DFT results

Al$_2$GaN$_3$ (Cm); r²SCAN; BTE-calculated LTC along the a axis at room temperature using r2SCAN: 110.27 W m⁻¹ K⁻¹; lattice thermal conductivity along the b axis at room temperature (BTE, r2SCAN): 155.99 W m⁻¹ K⁻¹; κ$_{ph}$ ∥ c (300 K, BTE, r2SCAN): 116.51 W m⁻¹ K⁻¹; phonon MFP at 50% of cumulative κ$_L$ at room temperature from the Boltzmann transport equation with r2SCAN: 624.8 nm; isotopically pure average lattice thermal conductivity at room temperature (r2SCAN, BTE): 134.59 W m⁻¹ K⁻¹; relative weight of four-phonon processes in the scattering of heat-conducting phonons at room temperature (r2SCAN Boltzmann transport): 2.0 %
Ti3Al3C (Fd-3m); r²SCAN; density: 3.92 g/cc; energy relative to competing phases: 115 meV/atom; cohesive energy: 5.17 eV/atom; electronic density of states at the Fermi level N(E$_F$): 0.61 per eV per atom
sulvanite NbCu$_3$Te$_4$ (P$\bar{4}$3m), temperature: 600, carriers: electrons, doping: 19; r²SCAN; POP share of the total electron scattering rate at 600 K (pure crystal): 79 %; polar optical phonon scattering rate of electrons in the pure crystal at 600 K: 23.7 per ps; σ (AMSET, n$_e$ = 10¹⁹ cm⁻³, T = 600 K): 45 S/cm; deformation potential Ξ of the conduction band: 1.9 eV; ε$_∞$ (AMSET input): 9.0; total (electronic + ionic) dielectric constant passed to AMSET: 9.3
ordered CuIn$_{0.5}$Al$_{0.5}$Te$_2$ (I$\bar{4}$); Boltzmann equation in r2SCAN; relative coherence contribution to the lattice thermal conductivity at room temperature (BTE, r2SCAN): 0.96 %; κ$_{ph}$ anisotropy (most conductive over least conductive direction) at room temperature in r2SCAN: 1.08; lattice thermal conductivity along the least conductive direction at room temperature (r2SCAN): 7.07 W m⁻¹ K⁻¹; mode-averaged phonon linewidth normalized by frequency at room temperature with the r2SCAN meta-GGA: 1.2 %; direction-averaged lattice contribution to the thermal conductivity at room temperature from Boltzmann transport theory at the r2SCAN level: 7.43 W m⁻¹ K⁻¹
In$_3$Mg$_5$ (Cmmm), (1 1 1) face; r2SCAN+rVV10; surface energy σ: 0.8 J/m2
BeHgSe$_2$ (I$\bar{4}$2d); AMSET without the carriers' screening of phonons (r2SCAN's bands fitted to HSE06's, with spin-orbit coupling); μ$_p$ at 600 K from AMSET: 9 cm2/V·s; maximum p-type power factor at 600 K from AMSET: 7.9 μW/(cm K²); thermoelectric power from AMSET for 10¹⁹ holes/cm³ at 600 K: 409 μV K⁻¹; maximum p-type thermoelectric figure of merit at 600 K (assumed κ$_L$): 0.34; AMSET-calculated p-type mobility at 600 K along the axis with the second-highest mobility: 8 cm2/V·s; Fröhlich scattering rate for holes in the pristine material at 600 K: 262.4 per ps
SrNd4Si3O13 (P63); r²SCAN; volume per atom: 14 Å³ per atom
InZn$_2$CuS$_4$ (Pmn2$_1$); TASK; computed difference between the minimum direct gap and the fundamental gap with the TASK functional: 0.00 eV
ordered Mg$_{0.8}$Hg$_{0.2}$S (C2/m); G0W0 with spin-orbit coupling; computed E$_{gap}$: 3.5 eV
PbBaSi$_2$O$_6$ (P2$_1$); r²SCAN; computed direct gap E$_g$^dir: 3.83 eV
TbAg3Te3 (R-3), (2-1-13) surface; r2SCAN+rVV10 (remark: 4f levels left out); IP: 5.1 eV
Ca2HgCdSe4 (I-42m); r2SCAN+rVV10; κ$_L$ along the highest-κ direction at room temperature (r2SCAN, BTE): 0.97 W m⁻¹ K⁻¹
beta-GaS (P63/mmc); derived from AMSET without the carriers' screening of phonons (r2SCAN's bands fitted to HSE06's, with spin-orbit coupling), and from the phonons' Boltzmann equation (r2SCAN+rVV10); p-type zT_max at 600 K with κ$_{lat}$ extrapolated from 300 K: 0.032
BaLaRh4 (F-43m), (111) surface; r²SCAN; surface energy σ: 1.2 J/m2
SnZnAsP (I2$_1$2$_1$2$_1$); harmonic phonons in HSE06 (as a correction to r2SCAN's); one-dimensional root-mean-square displacement of tin at 298 K (HSE06): 0.092 Å; mean vibration frequency ⟨ω⟩ of tin atoms at the HSE06 level: 140 cm⁻¹
WSc$_2$Ba$_3$O$_9$ (P$\bar{3}$m1); DD-r2SCANH with spin-orbit coupling; computed E$_{gap}$: 4.5 eV
GaInO$_3$ II, (10$\bar{1}$0) face; r2SCAN+rVV10; IP: 6.2 eV
Ga$_4$CdBaO$_8$ (P$\bar{3}$1m), (11$\bar{2}$2) face; r²SCAN; surface energy σ: 1.3 J/m2
V$_2$Ca$_2$O$_7$ (P$\bar{1}$); HSE; κ$_{ph}$ at room temperature along the most thermally conductive direction, from the BTE at the HSE06 level: 3.41 W m⁻¹ K⁻¹
CrBa$_5$N$_5$ (C2/m); r2SCAN+rVV10; κ$_L$ along the highest-κ direction at room temperature (r2SCAN, BTE): 3.62 W m⁻¹ K⁻¹
In3Te2Se2 (R-3m); rev-vdW-DF2; volume per atom: 28 Å³ per atom
Tl$_2$Li$_2$GeTe$_4$ (C222); r²SCAN; ion-clamped dielectric constant (r²SCAN): 8.17
MnAs$_2$Se$_4$ (C2/m); r2SCAN+rVV10 (remark: without scattering by spins); BTE-calculated LTC along the a axis at room temperature using r2SCAN: 1.36 W m⁻¹ K⁻¹; lattice thermal conductivity along the b axis at room temperature (BTE, r2SCAN): 2.83 W m⁻¹ K⁻¹; κ$_{ph}$ ∥ c (300 K, BTE, r2SCAN): 0.71 W m⁻¹ K⁻¹; isotopically pure average lattice thermal conductivity at room temperature (r2SCAN, BTE): 1.59 W m⁻¹ K⁻¹; κ$_L$ along the highest-κ direction at room temperature (r2SCAN, BTE): 2.83 W m⁻¹ K⁻¹
In$_3$Sr$_7$N$_2$ (Cmmm), (1 5 1) face; r²SCAN; work function Φ: 3.0 eV
Ag$_4$TeSe$_2$ (C2/m); r²SCAN; density: 6.89 g/cc; energy relative to competing phases: 62 meV/atom; cohesive energy: 2.74 eV/atom
Ni2Mn3O8 (Pmn21); r2SCAN+U; G: 73 GPa; Young's modulus E: 192 GPa
LuOF (P21/c); r2SCAN+rVV10; ΔE$_f$: -4.2 eV/atom
Ta4MoC4 (I4/m); r2SCAN, from the optical spectrum; Drude plasma energy ħω_p: 4.02 eV
ordered Hf$_{0.75}$Zr$_{0.25}$O$_2$ (I$\bar{4}$2m); HSE; ΔE$_f$: -3.6 eV/atom
AlZn$_2$CuTe$_4$ (I$\bar{4}$2m); r2SCANh, of the electrons alone, at long wavelengths; refractive index anisotropy (Δn): 0.005; refractive index: 2.759
ordered MgSiSb$_{0.5}$P$_{1.5}$ (C2); G0W0@r2SCAN (with r2SCAN's spin-orbit coupling added); computed spin-orbit-corrected G0W0 minimum direct gap: 1.82 eV; lowest direct bandgap relative to the fundamental bandgap (one-shot GW with spin-orbit interaction): 0.00 eV
W$_2$B (I4/m); r²SCAN; energy relative to competing phases: -14 meV/atom; electronic density of states at the Fermi level N(E$_F$): 0.52 per eV per atom